## Hf₂ZrN₂ (space group R-3m, no. 166)
r²SCAN+rVV10 results
density of states within about 0.2 eV of the Fermi level: 0.291 states/eV per atom

## SrLaAgSn (space group F-43m, no. 216)
LAK results
formation energy: -0.54 eV per atom

## Ti₂NiSi (space group P4/mmm, no. 123)
SevenNet-l3i5 (machine-learned potential) results
lowest optical phonon at the zone centre (negative if imaginary): 101.1 cm⁻¹

## CuSc4AlTe8 (space group P-42m), on the lattice of CuIn4AlTe8
PBEsol results
remark: without LO-TO splitting
highest zone-center phonon: 304 cm⁻¹

## Al₃PAs₂ (space group I-4m2, no. 119), biaxial ε∥ = +1.6%, (110) plane
GFN1-xTB (tight binding) results
volume: 21.8 Å³ per atom

## pyrochlore Lu₂Ti₂O₇, at 3 GPa
r2SCAN results
volume: 11.2 Å³ per atom

## HgCd₃S₂Se₂ (space group Pmm2, no. 25)
MACE-MPA-0 (machine-learned potential) results
bulk modulus: 44 GPa

## Sn₄GeSi₃ (space group Cm, no. 8)
SG4 results
energy of mixing from Ge5Si3 and Sn5Si3 in the Cm structure: 9.496 meV/atom

## Ta2Ag3Pd (space group Pm)
SevenNet-0 (machine-learned potential) results
shear modulus (Hill average): 36.61 GPa
Young's modulus (Hill average): 101.3 GPa
highest zone-centre vibration of the computed cell: 178.2 cm⁻¹
energy of mixing from TaPd2 and TaAg2 in the Cmcm structure: 12.58 meV/atom
Poisson's ratio (Hill average): 0.384
longitudinal speed of sound in a polycrystal: 3.913 km/s

## RbK2H2F (space group I4/mmm), +0.75% biaxial strain in the (001) plane
LAK results
theoretical smallest direct gap: 4.280 eV

## Be₃ZnSe₄ (space group P-43m, no. 215), at 12 GPa
HSE06 results
theoretical band gap: 3.32 eV

## CrRh (space group P4/mmm)
r²SCAN+rVV10 results
volume: 12.5 Å³ per atom

## Zr6Cr3Ir2Au (space group Cmmm)
r2SCAN results
lowest optical phonon at the zone centre (negative if imaginary): 54.72 cm⁻¹

## Pb5Sn3 (space group R3m)
N12 results
formation energy: 0.28 eV per atom

## KAg₂PO₃S (space group Cm, no. 8)
GAM results
theoretical band gap: 1.73 eV

## CsAgBr₂ (space group R-3m, no. 166)
r2SCAN results
theoretical smallest direct gap: 2.884 eV